Simulation summary

At the PBEsol+DMFT level, Ti8CoPd3 (space group P4/mmm) (+2% biaxial strain in the (110) plane) shows a largest long-lived d-shell local moment in the paramagnetic state of 0.356 μ_B, a largest equal-time local magnetic moment of any d shell of 1.667 μ_B and a QP mass enhancement of 1.269.
According to PBEsol+DMFT, Sc2Rh4Cu2B (space group I4/mmm) has a largest long-lived d-shell local moment in the paramagnetic state of 0.033 μ_B, a largest equal-time local magnetic moment of any d shell of 1.168 μ_B and a QP mass enhancement of 1.080.
According to PBEsol+DMFT, Ir$_2$Ni$_2$Pt$_3$ (space group R3m) has a largest long-lived d-shell local moment in the paramagnetic state of 0.355 μ_B, a largest equal-time local magnetic moment of any d shell of 1.044 μ_B and a QP mass enhancement of 1.324.
At the PBEsol+DMFT level, Ca$_4$O$_6$Ru (space group R$\bar{3}$c) (uniaxial [0001] strain of -0.8%) shows a largest long-lived d-shell local moment in the paramagnetic state of 1.678 μ_B and a largest equal-time local magnetic moment of any d shell of 2.042 μ_B.
At the PBEsol+DMFT level, Ag$_3$Se$_4$V (space group Ima2) shows a largest long-lived d-shell local moment in the paramagnetic state of 0.618 μ_B, a largest equal-time local magnetic moment of any d shell of 1.927 μ_B and a QP mass enhancement of 1.582.
At the PBEsol+DMFT level, AsC$_2$V$_4$Zn (space group P$\bar{6}$m2) shows a largest long-lived d-shell local moment in the paramagnetic state of 0.158 μ_B, a largest equal-time local magnetic moment of any d shell of 1.813 μ_B and a QP mass enhancement of 1.220.
According to PBEsol+DMFT, VB3 (space group R-3m) has a largest long-lived d-shell local moment in the paramagnetic state of 0.066 μ_B, a largest equal-time local magnetic moment of any d shell of 1.758 μ_B and a QP mass enhancement of 1.164.
At the PBEsol+DMFT level, Mn2AlB2 MAB phase (space group Cmmm) (+2.4% biaxial strain in the (001) plane, other dimensions held) shows a largest long-lived d-shell local moment in the paramagnetic state of 0.557 μ_B, a largest equal-time local magnetic moment of any d shell of 1.917 μ_B and a QP mass enhancement of 1.713.
According to PBEsol+DMFT, Co$_3$Fe$_2$Pd$_2$ (space group R3m) has a largest long-lived d-shell local moment in the paramagnetic state of 2.377 μ_B and a largest equal-time local magnetic moment of any d shell of 2.679 μ_B.
According to PBEsol+DMFT, IrLiSnTi (space group F$\bar{4}$3m) has a largest long-lived d-shell local moment in the paramagnetic state of 0.000 μ_B and a largest equal-time local magnetic moment of any d shell of 1.606 μ_B.
According to PBEsol+DMFT, Ag$_2$Li$_2$S$_4$Ti (space group I$\bar{4}$2m) has a largest long-lived d-shell local moment in the paramagnetic state of 0.038 μ_B and a largest equal-time local magnetic moment of any d shell of 1.514 μ_B.
According to PBEsol+DMFT, FeCo3Ni3 (space group P63/m) has a largest long-lived d-shell local moment in the paramagnetic state of 2.300 μ_B and a largest equal-time local magnetic moment of any d shell of 2.621 μ_B.
According to PBEsol+DMFT, Nb$_3$Se$_5$Te (space group Cm) has a largest long-lived d-shell local moment in the paramagnetic state of 0.150 μ_B, a largest equal-time local magnetic moment of any d shell of 1.712 μ_B and a QP mass enhancement of 1.094.
According to PBEsol+DMFT, CrC (space group Cmcm) (on the lattice of CrB) has a largest long-lived d-shell local moment in the paramagnetic state of 0.346 μ_B, a largest equal-time local magnetic moment of any d shell of 1.903 μ_B and a QP mass enhancement of 1.341.
According to PBEsol+DMFT, Ta7Ni (space group Pm-3) has a largest long-lived d-shell local moment in the paramagnetic state of 0.103 μ_B, a largest equal-time local magnetic moment of any d shell of 1.116 μ_B and a QP mass enhancement of 1.047.
According to PBEsol+DMFT, Co$_5$Mo$_2$Rh (space group Amm2) (+1% biaxial strain parallel to (010)) has a largest long-lived d-shell local moment in the paramagnetic state of 0.303 μ_B, a largest equal-time local magnetic moment of any d shell of 1.777 μ_B and a QP mass enhancement of 1.550.
At the PBEsol+DMFT level, AuTiZn (space group I4mm) shows a largest long-lived d-shell local moment in the paramagnetic state of 0.563 μ_B, a largest equal-time local magnetic moment of any d shell of 1.759 μ_B and a QP mass enhancement of 1.549.
According to PBEsol+DMFT, Au$_9$Hf$_2$Mn (space group P4/mmm) (at the lattice parameters of Nb$_2$MnAu$_9$) has a largest long-lived d-shell local moment in the paramagnetic state of 3.734 μ_B and a largest equal-time local magnetic moment of any d shell of 3.796 μ_B.
At the PBEsol+DMFT level, Hf3Pd2Al3 (space group P-62m) (-2% uniaxial strain along [1-100]) shows a largest long-lived d-shell local moment in the paramagnetic state of 0.000 μ_B, a largest equal-time local magnetic moment of any d shell of 0.845 μ_B and a QP mass enhancement of 1.005.
According to PBEsol+DMFT, Ge$_2$Pd$_3$RuSi$_2$ (space group P4mm) has a largest long-lived d-shell local moment in the paramagnetic state of 0.356 μ_B, a largest equal-time local magnetic moment of any d shell of 1.457 μ_B and a QP mass enhancement of 1.543.
According to PBEsol+DMFT, Se$_6$SnTiZr (space group P3m1) has a largest long-lived d-shell local moment in the paramagnetic state of 0.028 μ_B and a largest equal-time local magnetic moment of any d shell of 1.442 μ_B.
According to PBEsol+DMFT, KOS$_2$V$_2$ (space group P4/mmm) (+1.6% biaxial strain parallel to (001)) has a largest long-lived d-shell local moment in the paramagnetic state of 2.079 μ_B and a largest equal-time local magnetic moment of any d shell of 2.460 μ_B.
At the PBEsol+DMFT level, hexagonal C40 Si$_2$Ti (uniaxial [1$\bar{1}$00] strain of +0.5%) shows a largest long-lived d-shell local moment in the paramagnetic state of 0.072 μ_B, a largest equal-time local magnetic moment of any d shell of 1.636 μ_B and a QP mass enhancement of 1.095.
According to PBEsol+DMFT, PdPt5B2 (space group Immm) has a largest long-lived d-shell local moment in the paramagnetic state of 0.033 μ_B, a largest equal-time local magnetic moment of any d shell of 0.738 μ_B and a QP mass enhancement of 1.014.
At the PBEsol+DMFT level, CrInTe$_4$ (space group P2/m) (uniaxial [010] strain of -3%) shows a largest long-lived d-shell local moment in the paramagnetic state of 2.968 μ_B and a largest equal-time local magnetic moment of any d shell of 3.264 μ_B.
According to PBEsol+DMFT, Pd$_2$Ta$_5$ (space group I4/mmm) has a largest long-lived d-shell local moment in the paramagnetic state of 0.004 μ_B, a largest equal-time local magnetic moment of any d shell of 0.802 μ_B and a QP mass enhancement of 1.004.
At the PBEsol+DMFT level, Pd$_3$Te$_8$ (space group R$\bar{3}$) shows a largest long-lived d-shell local moment in the paramagnetic state of 0.033 μ_B, a largest equal-time local magnetic moment of any d shell of 0.792 μ_B and a QP mass enhancement of 1.020.
According to PBEsol+DMFT, CoIr$_4$Pt$_3$Sr$_8$ (space group R3m) has a largest long-lived d-shell local moment in the paramagnetic state of 1.343 μ_B and a largest equal-time local magnetic moment of any d shell of 1.720 μ_B.
At the PBEsol+DMFT level, O$_3$Ru$_2$ (space group Cmcm) (at the lattice parameters of Fe$_2$O$_3$) shows a largest long-lived d-shell local moment in the paramagnetic state of 1.306 μ_B, a largest equal-time local magnetic moment of any d shell of 2.134 μ_B and a QP mass enhancement of 2.229.
According to PBEsol+DMFT, Co$_4$MoSc$_3$ (space group P4/mmm) (remark: doubtful: the result may owe much to the strain of another method's geometry) has a largest long-lived d-shell local moment in the paramagnetic state of 0.791 μ_B and a QP mass enhancement of 2.037.
According to PBEsol+DMFT, Co$_3$Hf$_8$Ni (space group P4/mmm) (+1.5% biaxial strain parallel to (001)) has a largest long-lived d-shell local moment in the paramagnetic state of 0.592 μ_B, a largest equal-time local magnetic moment of any d shell of 1.515 μ_B and a QP mass enhancement of 1.575.
At the PBEsol+DMFT level, Co$_2$Rh (space group Fd$\bar{3}$m) shows a largest long-lived d-shell local moment in the paramagnetic state of 0.883 μ_B, a largest equal-time local magnetic moment of any d shell of 1.651 μ_B and a QP mass enhancement of 2.118.